{"compound": "surface reaction CH3N_ads → CH3_ads + N_ads on CoSi2(110), Co/Si termination", "method": "RPBE//rev-vdW-DF2", "remark": "not checked against measurements", "ΔEr (each adsorbed species calculated separately) [eV]": 0.71}
{"compound": "reaction Ta(CH3NCH2)* → Ta* + CH3NCH2* on N-terminated ε-TaN(10-11)", "method": "RPBE//rev-vdW-DF2", "remark": "this method puts whole depositions too far uphill", "ΔEr (each adsorbed species calculated separately) [eV]": 0.73}
{"compound": "surface reaction WO2Cl2(ads) + BH2(ads) → WO2Cl(ads) + BH2Cl(ads) on W(110)", "method": "RPBE//rev-vdW-DF2", "remark": "this method puts whole depositions too far uphill; a pose with a barely broken bond is lower", "ΔEr (each adsorbed species calculated separately) [eV]": -0.05}
{"compound": "reaction Ti(C2H5)Br3* + H* → TiBr3* + C2H6* on Al-terminated Al3Ti(110)", "method": "optB88-vdW//rev-vdW-DF2", "remark": "this method puts whole depositions too far uphill; the program warned about an electronic state", "ΔEr (each adsorbed species calculated separately) [eV]": -0.32}
{"compound": "clean InN(11-20) surface", "system": "reaction Zn (adatom) + In (top layer) → Zn (top layer) + In (adatom) (an adatom's exchange into the top layer), 1.40 nm² cell", "method": "r²SCAN+rVV10", "remark": "not checked against measurements", "ΔrE [eV]": -0.43}
{"compound": "cleavage of hydrogen from surface-bound CH2CHCHCH2, with CH2CHCHCH and H both staying adsorbed, on θ-CuAl2(001) terminated by aluminum", "method": "r²SCAN+rVV10//rev-vdW-DF2", "remark": "not checked against measurements", "ΔEr (each adsorbed species calculated separately) [eV]": 0.52}
{"compound": "surface reaction CH2N_ads → CH2_ads + N_ads on single-crystal Ni(111)", "method": "RPBE//rev-vdW-DF2", "remark": "not checked against measurements", "ΔEr (each adsorbed species calculated separately) [eV]": 0.43}
{"compound": "reaction CHCHC* → CHC* + CH* on Si/Ti-terminated C54-TiSi2(131) (axes a < b < c)", "method": "RPBE//rev-vdW-DF2", "remark": "not checked against measurements", "ΔEr (each adsorbed species calculated separately) [eV]": 0.31}
{"compound": "otherwise hydrogen-terminated Si(001) 2x1 surface with rebonded SB-type steps", "system": "reaction GaCl3(g) → GaCl2* + Cl* (dissociative adsorption) at two neighbouring rebonded atoms at a step's foot (bare Si and bare Si), 4.73 nm² cell", "method": "r²SCAN+rVV10", "remark": "not checked against measurements", "reaction energy with the separated reactants as the zero of energy, to the product [eV]": -3.08}
{"compound": "Rh(PF3)4* → Rh(PF3)3* + PF3* on Si-terminated RhSi(011) (MnP type, lattice parameters b < a < c)", "method": "r²SCAN+rVV10//rev-vdW-DF2", "remark": "this method puts whole depositions too far uphill", "ΔEr (each adsorbed species calculated separately) [eV]": -1.82}
{"compound": "surface reaction Mo(OH)_ads → MoO_ads + H_ads on single-crystal Mo(110)", "method": "rev-vdW-DF2", "remark": "this method puts whole depositions too far uphill", "ΔEr (each adsorbed species calculated separately) [eV]": -1.02}
{"compound": "surface reaction Ru(CH2CHCH2)(ads) + O(ads) → Ru(ads) + CH2CHCH2O(ads) on Ru(0001)", "method": "rev-vdW-DF2", "remark": "this method puts whole depositions too far uphill", "ΔEr (each adsorbed species calculated separately) [eV]": 0.89}
{"compound": "the reaction CH3* → CH2* + H* on Al/Ni-terminated NiAl(110)", "method": "rev-vdW-DF2", "remark": "not checked against measurements", "ΔEr (each adsorbed species calculated separately) [eV]": 0.40}
{"compound": "splitting of adsorbed CH3OH into adsorbed CH2OH and one hydrogen adatom on the silicon-terminated (10-11) plane of hexagonal MoSi2", "method": "optB88-vdW//rev-vdW-DF2", "remark": "not checked against measurements; the surface itself rearranges", "ΔEr (each adsorbed species calculated separately) [eV]": -0.21}
{"compound": "reaction CH3NCH2* → CH3NCH* + H* on Si-terminated ZrSi2(021) (axes c < a < b)", "method": "r²SCAN+rVV10//rev-vdW-DF2", "remark": "not checked against measurements", "ΔEr (each adsorbed species calculated separately) [eV]": -0.29}
{"compound": "2×1-reconstructed Si(001) with a single atomic layer of Ge at the surface, otherwise H-saturated", "system": "reaction SiH2* → Si* + H2(g) (elimination from an adsorbed fragment; the group's H leaves with one of its own H atoms) bridging the two atoms of one dimer (Ge and Ge), 2.36 nm² cell", "method": "ωB97M-V//r²SCAN+rVV10 with a CCSD(T) cluster correction", "remark": "not checked against measurements", "energy of reaction to the separated products [eV]": 1.59, "reaction energy to the adsorbed products, before desorption [eV]": 1.54, "product desorption energy [eV]": 0.04}